Simulation summary

transition-state theory on rev-vdW-DF2//r2SCAN+rVV10 predicts that the reaction [C4H12NSi]* + Ru(cymene)(chd) → [C4H12NSi]Ru(cymene)* + chd (Ru(cymene)(chd) = (1,3-cyclohexadiene)(p-cymene)ruthenium) at a full inhibitor layer of bis(dimethylamino)dimethylsilane (bound by SiMe2(NMe2)2 + H* → SiC4H12N* + C2H7N; 2.1 per nm²) on amorphous SiO2 surface with an OH density of 4.1 nm⁻² (1.45 nm² cell, gas at 10 Pa) (remark: not checked against measurements; no saddle was found; one patch of a glass that a learned potential made; the products lie above the transition state; the slab has a lower form; with estimated vibrations) has a log10 of the reaction probability per collision (250 °C) of -28.5.

transition-state theory on r2SCAN+rVV10 gives the reaction [C4H9S]* + MoCl5 → Cl* + [C4H9S]MoCl4 at a full inhibitor layer of butanethiol (bound by BuSH → C4H9S* + ½ H2; 6.1 per nm²), less one molecule per cell, on bare Cu(111) (1.48 nm² cell, gas at 10 Pa) (remark: not checked against measurements; each molecule is taken to wait as the bound ion; from a constrained structure, not a true saddle; the top may be a constrained point on the way into the layer; with estimated vibrations) a log10 of the reaction probability per collision (400 °C) of 0.0.

transition-state theory with Eckart tunneling on ωB97M-V//ωB97X-D3(BJ) gives the gas-phase abstraction MoH2Cp2 + CH3 → MoHCp2 + CH4 (remark: not checked against measurements) a log10 of the reaction probability per collision (100 °C, high-pressure limit) of -4.0, a log10 of the reaction probability per collision (200 °C, high-pressure limit) of -3.8, a log10 of the reaction probability per collision (300 °C, high-pressure limit) of -3.6 and a log10 of the reaction probability per collision (400 °C, high-pressure limit) of -3.5.

transition-state theory with Eckart tunneling on ωB97M-V//ωB97X-D3(BJ) predicts that the gas-phase ligand-exchange reaction Rh(CH2CHCH2)3 + AlH3 → RhH(CH2CHCH2)2 + AlH2(CH2CHCH2) (remark: not checked against measurements; one step's saddle wasn't found in DFT; overstated, as the saddle lies below the reactants; the pair may be trapped as a complex) has a log10 of the reaction probability per collision (100 °C, high-pressure limit) of -3.9, a log10 of the reaction probability per collision (200 °C, high-pressure limit) of -4.1, a log10 of the reaction probability per collision (300 °C, high-pressure limit) of -4.2 and a log10 of the reaction probability per collision (400 °C, high-pressure limit) of -4.3.

transition-state theory with Eckart tunneling on ωB97M-V//ωB97X-D3(BJ) predicts that the gas-phase reaction HN(CH3)2 + Si(NH2)(OSiH3)3 → NH3 + Si(OSiH3)3(N(CH3)2) (second reactant: a molecular model of an amino group on oxide; surface modeled: silicon oxynitride) (remark: not checked against measurements; part of the path wasn't followed, so the barrier may be higher) has a log10 of the reaction probability per collision (100 °C, high-pressure limit) of -20.1, a log10 of the reaction probability per collision (200 °C, high-pressure limit) of -17.5, a log10 of the reaction probability per collision (300 °C, high-pressure limit) of -15.8 and a log10 of the reaction probability per collision (400 °C, high-pressure limit) of -14.5.

transition-state theory with Eckart tunneling on ωB97M-V//ωB97X-D3(BJ) gives the gas-phase ligand exchange MoO2Cl2 + Al(CH3)3 → MoO2(CH3)Cl + Al(CH3)2Cl (remark: not checked against measurements; overstated, as the saddle lies below the reactants) a log10 of the reaction probability per collision (100 °C, high-pressure limit) of -1.7, a log10 of the reaction probability per collision (200 °C, high-pressure limit) of -2.5, a log10 of the reaction probability per collision (300 °C, high-pressure limit) of -3.1 and a log10 of the reaction probability per collision (400 °C, high-pressure limit) of -3.4.

transition-state theory with Eckart tunneling on ωB97M-V//ωB97X-D3(BJ) gives the gas-phase abstraction Mo(N(CH3)2)4 + H → Mo(CH3NCH2)(N(CH3)2)3 + H2 (remark: not checked against measurements; in ωB97M-V at 300 °C it's limited by collisions, so only an upper bound; part of the path wasn't followed, so the barrier may be higher; overstated, as the saddle lies below the reactants) a log10 of the reaction probability per collision (100 °C, high-pressure limit) of 0.0, a log10 of the reaction probability per collision (200 °C, high-pressure limit) of 0.0, a log10 of the reaction probability per collision (300 °C, high-pressure limit) of 0.0 and a log10 of the reaction probability per collision (400 °C, high-pressure limit) of 0.0.

transition-state theory with Eckart tunneling on ωB97M-V//ωB97X-D3(BJ) predicts that the gas-phase reaction SiH3N(CH3)2 + Al(CH3)3 → SiH2(CH3)(N(CH3)2) + AlH(CH3)2 (remark: not checked against measurements) has a log10 of the reaction probability per collision (100 °C, high-pressure limit) of -14.6, a log10 of the reaction probability per collision (200 °C, high-pressure limit) of -13.0, a log10 of the reaction probability per collision (300 °C, high-pressure limit) of -11.8 and a log10 of the reaction probability per collision (400 °C, high-pressure limit) of -11.0.

transition-state theory on HSE06-D3(BJ)//r2SCAN+rVV10 predicts that the reaction Ru(tmm)(CO)3 → Ru(tmm)(CO)2* + CO (Ru(tmm)(CO)3 = tricarbonyl(trimethylenemethane)ruthenium) at a full inhibitor layer of acetic acid (bound by AcOH + OH* → C2H3O2* + H2O; 4.5 per nm²), less one molecule per cell, on hydroxylated m-ZrO2(-111) with 4.5 bridging OH/nm² (1.33 nm² cell, gas at 10 Pa) (remark: not checked against measurements; no saddle was found; the products lie above the transition state; with estimated vibrations) has a log10 of the reaction probability per collision (250 °C) of -14.1.

transition-state theory with Eckart tunneling on ωB97M-V//ωB97X-D3(BJ) gives the gas-phase reaction CH3CH2OH + cyclo[CH2SiH2CH2SiH2] → CH3CH2OSiH2CH2SiH2CH3 (second reactant: a molecular model of a carbosilane ring of two Si; surface modeled: a low-k organosilicate) (remark: not checked against measurements) a log10 of the reaction probability per collision (100 °C, high-pressure limit) of -20.3, a log10 of the reaction probability per collision (200 °C, high-pressure limit) of -17.1, a log10 of the reaction probability per collision (300 °C, high-pressure limit) of -15.1 and a log10 of the reaction probability per collision (400 °C, high-pressure limit) of -13.6.

transition-state theory with Eckart tunneling on ωB97M-V//ωB97X-D3(BJ) predicts that the reaction SiH2Cl2(g) + Si2Cl6(g) → SiHCl2SiCl3(g) + SiHCl3(g) (remark: not checked against measurements) has a log10 of the reaction probability per collision (100 °C, high-pressure limit) of -44.2, a log10 of the reaction probability per collision (200 °C, high-pressure limit) of -36.1, a log10 of the reaction probability per collision (300 °C, high-pressure limit) of -30.8 and a log10 of the reaction probability per collision (400 °C, high-pressure limit) of -27.1.

transition-state theory with Eckart tunneling on ωB97M-V//ωB97X-D3(BJ) predicts that the gas-phase ligand-exchange reaction SiBr4 + Al(CH3)3 → SiBr3CH3 + Al(CH3)2Br (remark: not checked against measurements) has a log10 of the reaction probability per collision (100 °C, high-pressure limit) of -16.9, a log10 of the reaction probability per collision (200 °C, high-pressure limit) of -14.5, a log10 of the reaction probability per collision (300 °C, high-pressure limit) of -12.9 and a log10 of the reaction probability per collision (400 °C, high-pressure limit) of -11.7.

transition-state theory with Eckart tunneling on ωB97M-V//ωB97X-D3(BJ) (ωB97X-V for some structures) predicts that the gas-phase ligand-exchange reaction WF6 + Al(CH3)2Cl → WClF5 + Al(CH3)2F (remark: not checked against measurements) has a log10 of the reaction probability per collision (100 °C, high-pressure limit) of -9.3, a log10 of the reaction probability per collision (200 °C, high-pressure limit) of -8.4, a log10 of the reaction probability per collision (300 °C, high-pressure limit) of -7.8 and a log10 of the reaction probability per collision (400 °C, high-pressure limit) of -7.4.

transition-state theory on HSE06-D3(BJ)//r2SCAN+rVV10 predicts that the reaction Ru(cymene)(chd) → Ru(cymene)* + chd (Ru(cymene)(chd) = (1,3-cyclohexadiene)(p-cymene)ruthenium) on amorphous WO3 with 4.1 OH per nm² (a model of tungsten's native oxide) (1.46 nm² cell, gas at 10 Pa) (remark: r2SCAN+rVV10 missed its lab check on sticking probabilities; a lower path may exist; an upper limit; from a constrained structure, not a true saddle; its electronic state is in doubt; one patch of a glass that a learned potential made; with estimated vibrations) has a log10 of the reaction probability per collision (250 °C) of -14.2.

transition-state theory with Eckart tunneling on ωB97M-V//ωB97X-D3(BJ) gives the gas-phase ligand exchange Rh(hfac)(CO)2 + Al(CH3)3 → Rh(CH3)(CO)2 + Al(hfac)(CH3)2 (hfac: hexafluoroacetylacetonate) (remark: not checked against measurements; one step's saddle wasn't found in DFT; overstated, as the saddle lies below the reactants) a log10 of the reaction probability per collision (100 °C, high-pressure limit) of -4.2, a log10 of the reaction probability per collision (200 °C, high-pressure limit) of -4.6, a log10 of the reaction probability per collision (300 °C, high-pressure limit) of -4.8 and a log10 of the reaction probability per collision (400 °C, high-pressure limit) of -5.0.

transition-state theory with Eckart tunneling on ωB97M-V//ωB97X-D3(BJ) predicts that the gas-phase reaction NH3 + cyclo[OSiH2OSiH2OSiH2OSiH2] → NH2SiH2OSiH2OSiH2OSiH2OH (second reactant: a molecular model of a siloxane ring of four Si; surface modeled: silica) (remark: not checked against measurements) has a log10 of the reaction probability per collision (100 °C, high-pressure limit) of -21.8, a log10 of the reaction probability per collision (200 °C, high-pressure limit) of -18.1, a log10 of the reaction probability per collision (300 °C, high-pressure limit) of -15.7 and a log10 of the reaction probability per collision (400 °C, high-pressure limit) of -14.0.

transition-state theory with Eckart tunneling on ωB97M-V//ωB97X-D3(BJ) predicts that the gas-phase ligand exchange MoOCl4 + Al(C2H5)3 → MoO(C2H5)Cl3 + Al(C2H5)2Cl (remark: not checked against measurements; overstated, as the saddle lies below the reactants) has a log10 of the reaction probability per collision (100 °C, high-pressure limit) of -1.8, a log10 of the reaction probability per collision (200 °C, high-pressure limit) of -2.8, a log10 of the reaction probability per collision (300 °C, high-pressure limit) of -3.5 and a log10 of the reaction probability per collision (400 °C, high-pressure limit) of -3.9.

transition-state theory on rev-vdW-DF2//r2SCAN+rVV10 predicts that the reaction SiH2(NEt2)2 → SiH(NEt2)2* + H* (SiH2(NEt2)2 = bis(diethylamino)silane) on clean ruthenium (0001) surface (1.57 nm² cell, gas at 10 Pa) (remark: this method missed its lab check on sticking probabilities; an upper limit; no saddle was found) has a log10 of the reaction probability per collision (250 °C) of 0.0.

transition-state theory with Eckart tunneling on ωB97M-V//ωB97X-D3(BJ) predicts that Ir(CH2CHCH2)(CO)3 + HCl → IrCl(CO)3 + CH3CHCH2 (gas-phase protonolysis) (remark: this method missed its lab check on rates; part of the path wasn't followed, so the barrier may be higher) has a log10 of the reaction probability per collision (100 °C, high-pressure limit) of -11.0, a log10 of the reaction probability per collision (200 °C, high-pressure limit) of -9.6, a log10 of the reaction probability per collision (300 °C, high-pressure limit) of -8.6 and a log10 of the reaction probability per collision (400 °C, high-pressure limit) of -7.9.

transition-state theory on optB88-vdW//r2SCAN+rVV10 gives the reaction [C4H9S]* + WCl5 → Cl* + [C4H9S]WCl4 at a full inhibitor layer of butanethiol (bound by BuSH → C4H9S* + ½ H2; 5.6 per nm²), less one molecule per cell, on bare TiN(100) (1.78 nm² cell, gas at 10 Pa) (remark: not checked against measurements; from a constrained structure, not a true saddle; the reference layer relaxed to a lower form; the top may be a constrained point on the way into the layer; with estimated vibrations) a log10 of the reaction probability per collision (400 °C) of -7.0.

transition-state theory on optB88-vdW//r2SCAN+rVV10 gives the reaction Mo(PhEt)2 → C16H19Mo* + H* (by C-H scission; Mo(PhEt)2 = bis(ethylbenzene)molybdenum) at a full inhibitor layer of (dimethylamino)trimethylsilane (bound by SiMe3(NMe2) → SiC5H14N* + ½ H2; 2.0 per nm²) on clean molybdenum (110) surface (1.54 nm² cell, gas at 10 Pa) (remark: not checked against measurements; a structure isn't fully relaxed; an unconfirmed saddle; with estimated vibrations) a log10 of the reaction probability per collision (250 °C) of -9.2.

transition-state theory on r2SCAN+rVV10 predicts that the reaction O-H* + HfCl4 → O-HfCl3* + HCl at a full inhibitor layer of bis(dimethylamino)dimethylsilane (bound by SiMe2(NMe2)2 + H* → SiC4H12N* + C2H7N; 3.1 per nm²), less one molecule per cell, on amorphous Ta2O5 surface with an OH density of 4.7 nm⁻² (1.27 nm² cell, gas at 10 Pa) (remark: not checked against measurements; one patch of a glass that a learned potential made; other bonds change too; the slab has a lower form; with estimated vibrations) has a log10 of the reaction probability per collision (250 °C) of -1.8.

transition-state theory on HSE06-D3(BJ)//r2SCAN+rVV10 gives the reaction O-H* + MoO2Cl2 → O-MoO2Cl* + HCl at a full inhibitor layer of aniline (bound by aniline + OH* → C6H6N* + H2O; 2.7 per nm²), less one molecule per cell, on amorphous MoO3 with 4.1 OH per nm² (a model of molybdenum's native oxide) (1.46 nm² cell, gas at 10 Pa) (remark: not checked against measurements; from a constrained structure, not a true saddle; one patch of a glass that a learned potential made; with estimated vibrations) a log10 of the reaction probability per collision (400 °C) of -4.1.

transition-state theory with Eckart tunneling on ωB97M-V//ωB97X-D3(BJ) predicts that the gas-phase silylation SiH(N(CH3)2)3 + SiH4 → CH3N(CH3)SiH(SiH3)N(CH3)CH3 + HN(CH3)2 (remark: not checked against measurements) has a log10 of the reaction probability per collision (100 °C, high-pressure limit) of -30.4, a log10 of the reaction probability per collision (200 °C, high-pressure limit) of -24.9, a log10 of the reaction probability per collision (300 °C, high-pressure limit) of -21.2 and a log10 of the reaction probability per collision (400 °C, high-pressure limit) of -18.6.